- cubic scandia (Ia-3), N_O-H_i associate, charge 0, atom: N with 1 H at 1.03 Å, 4 Sc at 2.14 to 2.21 Å and 1 O at 2.76 Å, part of the defect: HSE06 ΔSCF on r2SCAN geometries (remark: such values missed their lab check) core-level N 1s binding-energy shift (relative to N on O's site at charge -1) 1.86 eV
- Al0.25Ga0.75N grown pseudomorphically on GaN(0001), N atom (bonded to 4 Ga at 1.93 to 1.97 Å; 3.2 Å from the defect's centre; 6.1 Å into the GaN from the interface at the N face (000-1) of GaN) at an N vacancy (charge +1; 6.2 Å into the GaN from the interface at the N face (000-1) of GaN) in a stack: HSE06 ΔSCF (remark: atoms' shifts narrowly missed their lab check; one small model of the interface; the alloy is an ordered stand-in) core-level N 1s binding-energy shift (relative to the mean line inside the GaN without the defect) 0.41 eV